Simulation summary

[r2SCAN] zincblende InP, substitutional Y impurity at the In site, ground-state structure at each charge state q: relaxation volume in charge state 0 = 11.2 Å³, formation energy sensitivity to equibiaxial tensile strain in the (001) plane for the defect with charge 0, ∂E_form/∂ε = -43 meV/%, formation energy change per unit tensile strain under [110] uniaxial stress, defect charge 0 = -21 meV/%
[RPBE//rev-vdW-DF2] reaction Si2H6* → 2 SiH3* on Ru/Si-terminated CsCl-type RuSi(110) precovered with 7.2 Cl per nm², surface cell area 0.97 nm² (remark: the surface itself rearranges; the layer rearranges into a higher form than its reference, and a lower one may exist): transition-state energy relative to the adsorbed reactant = 0.90 eV, Ea of the reverse step, with the products adsorbed apart as the reference = 0.85 eV, ΔETS relative to the clean surface (gas-phase reference for both) = 1.39 eV
[HISS] HfZrO4 (space group Pc), N on O's site, on the O site with 2 Hf + 2 Zr neighbours at a mean 2.19 Å, net spin 1 μB at charge +4 and 0 μB at charge +3 (remark: it has rearranged away from the named sites; one charge is never the lowest (negative U); such values missed their lab check): full width at half maximum of the emission band at 0 K for electron capture at charge +4 = 0.61 eV
[HSE06 ΔSCF on r2SCAN+rVV10 geometries] α-cristobalite SiO2(101) with 4.9 Q³ silanols/nm², Ga atom (bonded to 2 C and Cl, and to O of the surface) of intact adsorbed GaMe2Cl, surface coverage 0.61 nm⁻² (remark: its lab check passed, but had no case like this; its calibration, in a metal, may not carry over): Ga 2p3/2 binding energy (referenced to the vacuum level of the adsorbate-free surface, calibrated to one measured line) = 1123.17 eV
[r2SCAN] amorphous oxide of Ga and Zn in the atomic ratio 1:2, O atom (bonded to 1 Ga and 3 Zn; 3.10 Å from the defect) at an O vacancy with one H 3.8 Å away (charge -1; as H on metal; the missing O was bonded to 2 Ga and 1 Zn; the metals nearest to the vacant site are Zn at 1.7 Å, Ga at 1.8 Å, Zn at 2.1 Å, Zn at 2.4 Å and Zn at 2.8 Å) (remark: such values missed their lab check; a learned potential made the glass; metals trap two of the electrons, and in HSE06 such forms are almost never as stable as charge +1): ¹⁷O quadrupolar coupling constant C_Q = 1.79 MHz, asymmetry parameter of the nuclear quadrupole interaction = 0.85
[LAK on r2SCAN geometries] amorphous oxide of Ga and Zn in the atomic ratio 1:1, O atom (of those within 4 Å) whose 1s level changes most at interstitial H (charge -1) (remark: such values missed their lab check; a learned potential made the glass; some sites aren't minima in HSE06; some sites include a lasting rearrangement of the glass; most sites probably have a lower form): absolute value of C_Q(¹⁷O), averaged over 34 sites = 3.69 MHz, smallest absolute ¹⁷O NQCC (C_Q) of 34 oxygen sites = 1.75 MHz, max abs(C_Q) of ¹⁷O over 34 sites = 5.36 MHz, standard deviation (1σ) of the magnitude of the ¹⁷O quadrupolar coupling constant C_Q over 34 sites = 1.01 MHz, mean magnitude of the ¹⁷O quadrupolar coupling constant C_Q over the 9 sites coordinated by 2 Ga and 1 Zn = 4.52 MHz, mean magnitude of the ¹⁷O quadrupolar coupling constant C_Q over the 6 sites coordinated by 2 Ga and 2 Zn = 2.89 MHz
[r2SCAN+rVV10//rev-vdW-DF2] the reaction Rh(CH2CHCH2)3* + O* → Rh(CH2CHCH2)2* + CH2CHCH2O* on Rh(111) (remark: the same calculation in rev-vdW-DF2 missed its lab check; a lower path, on which other bonds change too, may exist; the barrier may be far too high, as the path may not begin at the reactant's lowest pose; only an estimate, as no saddle converged; the slab's lower magnetic state isn't used): energy barrier measured from the isolated adsorbed reactants = 0.84 eV
[r2SCAN on r2SCAN+rVV10 geometries] hydroxylated m-HfO2(-111) termination (per nm²: 2.3 terminal OH, 2.3 μ-OH, 2.3 H2O), surface Hf atom (bonded to 6 O, and to O of the adsorbate; 2.0 Å below the adsorbate-free surface's top heavy atom) beside intact adsorbed MeOH, surface coverage 0.76 nm⁻²: net Bader charge of the hafnium atom in the ground state = 2.67 e, q_Bader(Hf) with the core hole (hole charge included) = 2.82 e